tetragonal W3Ni in P4/mmm, no. 123
functional: r²SCAN
formation enthalpy: 0.02 eV/atom

tetragonal Nb5N4 in I4/m, no. 87
functional: r²SCAN
formation enthalpy: -1.13 eV/atom

Co2Rh4Be3Al2 in I4/mmm
functional: PBEsol
formation enthalpy: -0.65 eV/atom

K8Sr2W4ReO20(AsO4) in P1
functional: HSE06
formation enthalpy: -2.19 eV/atom